DFT results

We ran HSE06 on r2SCAN geometries on an O atom (bonded to 1 In and 2 Ga at 1.84 to 2.42 Å) in low-density amorphous InGaZnO4 (4.75 g/cm³) (defect-free, quenched sample 1) (remark: such values missed their lab check; a learned potential made the glass) and found that its ¹⁷O quadrupole coupling constant (C_Q) is 5.12 MHz.